compound; symmetry; theory; largest coupling of a longitudinal thickness vibration [%]; largest longitudinal piezoelectric strain coefficient [pC/N]; largest longitudinal piezoelectric stress coefficient [C/m²]; largest transverse coefficient e31,f of a clamped film [C/m²]; largest longitudinal piezoelectric voltage coefficient [mV m/N]; largest harvesting figure e31,f²/ε [GPa]
ScAl7N8; P3m1; DFT-r2SCAN; 9.6; 7.6; 1.75; 1.26; 72.1; 16.2
Cs2TlGe3F9; P1; DFT-r2SCAN; 2.2; 12.3; 0.22; 0.16; 139.1; 0.5